Calculated properties

Q: What does PBEsol on r²SCAN geometries give for the recoil ejection of Cl from the surface of a-HfO2 carrying 6.7 OH nm⁻², 5.0 nm⁻² of which were then replaced by Cl (1.19 nm² slab at 0 K, Cl launched along the outward normal from 2.01 Å below the top atom, 3 bonds to substrate Hf) (remark: not checked against measurements; a learned potential made the glass)?
A: The frozen-atom removal energy (to take neutral Cl far away with every atom frozen) is 5.76 eV.

Task: estimate the RPBE on r²SCAN geometries result for the recoil ejection of H from the surface of Si(110), with one H on each top Si atom, then modified (added HCl: 1.6 per nm²) (kick along the outward normal to the H atom, which has 1 H-Si bond to the surface and lies 1.12 Å below the highest atom, 1.25 nm² cell at 0 K) (remark: the same calculation in r2SCAN missed its lab check on differences between elements' cohesive energies).
Answer: frozen-atom removal energy (to take neutral H far away with every atom frozen) 3.48 eV